Ti2Pt2InSb (I-42d) / DFT (PBEsol) / volume: 19 Å³/atom
S₃SbSc₄ (Pmm2) / MACE-MPA-0 (machine-learned potential) / lowest optical phonon at the zone centre (negative if imaginary): 83.82 cm⁻¹
C₅Hf₃MoV (Cm) / PET-OMat-S (machine-learned potential) / formation energy: -0.6 eV/atom
CaLiP (P6₃/mmc) / PET-OMat-S (machine-learned potential) (remark: without LO-TO splitting) / highest zone-center phonon frequency: 454 cm-1
GeSc₂Te₄ (Fd3̄m) / GAM / hole mass (harmonic mean over directions): 0.348 m_e / shear modulus (Hill average): 8.85 GPa / Young's modulus (Hill average): 24.44 GPa / elastic constant C11: 46.71 GPa / elastic constant C12: 27.72 GPa
C17H22B10 (P-1) / r2SCAN+D4 (remark: doubtful: the cell isn't fully relaxed) / hole mass (harmonic mean over directions): 5.786 m_e
MoRu (Pm3̄m) / HSE06 hybrid DFT / volume: 15 Å³/atom
AgNi₄SbSn₂ (I4/mmm) / DFT (PBEsol) / density of states within about 0.2 eV of the Fermi level: 0.666 states/eV per atom
FPS₃ (Pc), biaxial ε_∥ = +2.4%, (100) plane / rev-vdW-DF2 / hole mass (harmonic mean over directions): 1.161 m_e / energy relative to the unstrained cell: 1.635 meV/atom / mean in-plane stress, positive in tension: 0.466 GPa
Al₃In₄P₆Sb (R3m), in the unit cell of In₄Al₃As₆Sb / r2SCAN meta-GGA / calculated smallest direct gap: 0.373 eV
TiCo6Al6 (Immm) / r2SCAN meta-GGA / density of states within about 0.4 eV of the Fermi level: 0.748 states/eV per atom / spin polarisation near the Fermi level: -39.36 % / largest spin moment on one atom: 1.582 μB
C3H6O (P21/c), at 1.5 GPa / HSE06+D3(BJ) / calculated band gap: 5.3 eV
CHf₄OSi₂ (P3̄m1) / DFT (PBEsol) / bulk modulus: 174 GPa
RuGeO4 (Cmmm) / BEEF-vdW / formation energy: -1.2 eV/atom
BaAl2V2O8 (P-3) / SevenNet-l3i5 (machine-learned potential) (remark: without LO-TO splitting) / highest zone-center phonon frequency: 860 cm-1
CdO₄TiV (Cm), in the unit cell of MnTiVO₄ / DFT (PBEsol) / net magnetic moment: 0.3 μB/atom